First-principles data

Hg3S2Te (space group P3m1), (11-20) face, 8.8 Å film
functional: HSE
VBM depth below vacuum: 5.75 eV

hexagonal WSi2 (space group P6222), (0001) surface, 6.6 Å film
functional: DFT-LDA
remark: doubtful: it includes the strain energy of another functional's geometry
E_surf: 2.44 J/m²

W2S3Se (space group Pm), sheet, 2 layers
functional: HSE06@PBE
remark: doubtful
VBM depth below vacuum: 5.41 eV

CdTe2Zn (space group R3m), (11-20) face, 8.9 Å film
functional: PBE0@PBE
computed direct gap Eg,dir: 3.097 eV

InGaSb2 (space group Cm), Zn substituting for Ga (6-fold site), 1 in 8
functional: DFT-LDA
remark: doubtful: it includes the strain energy of another functional's geometry
substitution energy: 0.17 eV

BiF12K2Sb (space group Cmmm)
functional: SCAN
remark: doubtful: it includes the strain energy of another functional's geometry
ΔHf: -2.53 eV per atom

AsIn4P2Sb (space group Cm), (010) face, 8.7 Å film
functional: GGA-PBE
E_vac − E_CBM: 4.02 eV

S2Te2TiW (space group P-6m2), neutral tungsten antisite on the titanium site, 24-atom cell, from the pure elements
functional: SevenNet-l3i5 (machine-learned potential)
remark: doubtful: it includes the strain energy of another functional's geometry
defect formation enthalpy ΔHf: 1.83 eV

O8Sn3Ti (space group Cmmm), neutral vacancy on the tin sublattice (site 2 of 2), 24-atom cell, from the pure elements
functional: GGA-PBEsol
defect formation enthalpy ΔHf: 11.18 eV

Pb2S3Sn (space group I4/mmm), (110) face, 6.0 Å film
functional: GGA-PBE
average distance from each atom to its closest neighbor: 2.652 angstrom
vertical distance between the film's topmost and bottommost nuclei: 2.853 angstrom
min. internuclear distance: 2.575 angstrom

GeSe6Sn2, nanosheet
functional: r²SCAN+D3(BJ)
ΔHf: -0.27 eV per atom

Al4LaO12Y3 (space group Im-3m)
functional: GGA-PBE
average high-frequency dielectric constant: 4.696